First-principles data

| Formula | Space group | Functional | Formation energy [eV atom⁻¹] |
|---|---|---|---|
| platinum gold tin antimonide (PtAuSn3Sb3) | P-1 | r²SCAN | -0.2 |
| Ca4MnO5 | R-3m | r²SCAN | -2.9 |